When TaRhCu4 (No. 216) is calculated with HSE06, the mean density of states in a window of roughly ±0.2 eV centred on EF is 0.132 states/eV per atom. When TaSi3Ge4 (No. 6) is calculated with r²SCAN, the ⟨d⟩ from the Ta site to its 4 NNs is 2.527 angstrom. When MgSbSe2I (No. 12) is calculated with MACE-MPA-0 (machine-learned potential), the bulk modulus is 25 GPa. When K2NaH2F (No. 8) ((001)-plane biaxial strain: -1.2%) is calculated with HSE06, the calculated Eg is 4.46 eV. When Pt3CuAl2 (P3m1) is calculated with r2SCAN+D3(BJ)-ATM, the mean density of states in a window of roughly ±0.2 eV centred on EF is 0.446 states/eV per atom. We ran PET-OMat-S (machine-learned potential) on CrFe4Co (No. 216) and found that its longitudinal sound velocity vl (polycrystalline) is 5.626 km s⁻¹, its polycrystalline shear wave velocity is 3.395 km s⁻¹ and its Debye characteristic temperature from elastic data is 492.8 K. We ran LDA on CuAgZnGeS4 (No. 82) and found that its formation enthalpy is -0.49 eV/atom. We ran GGA-PBEsol on AlSb (No. 136) and found that its energy relative to zinc blende is 73.80 meV atom⁻¹. We ran r²SCAN on HfTiNbAu (No. 99) and found that its formation enthalpy is -0.28 eV/atom. When Zn4SeTe3 (No. 123) is calculated with r²SCAN, the V/N is 22.5 Å³/atom. We ran AM05 on Mg2Si2PSbAs2 (No. 5) (remark: doubtful: it includes the strain energy of another functional's geometry) and found that its formation enthalpy is -0.23 eV/atom. When Mo2ReSSe5 (No. 8) ((001)-plane biaxial strain: -2.4%) is calculated with r2SCAN+D3(BJ), the min. optical phonon freq. at Γ (imag. as negative) is 67.38 cm^-1. When PtRh4Ti5 (P4/mmm) is calculated with PET-OMat-S (machine-learned potential), the V/N is 15.2 Å³/atom. We ran LDA on Mg2SnS3 (No. 164) and found that its Debye characteristic temperature from elastic data is 411.3 K. We ran SevenNet-l3i5 (machine-learned potential) on Ge9C (No. 160) and found that its Voigt–Reuss–Hill shear modulus is 25.53 GPa, its Young's modulus (Voigt–Reuss–Hill average) is 67.88 GPa, its elastic modulus C11 is 93.09 GPa, its elastic modulus C12 is 47.21 GPa, its elastic modulus C13 is 49.72 GPa and its elastic modulus C33 is 122.2 GPa. We ran GGA-PBEsol on In2B5N6P (No. 160) (remark: without LO-TO splitting) and found that its highest phonon wavenumber at q = 0 (without LO–TO splitting) is 1239 cm^-1.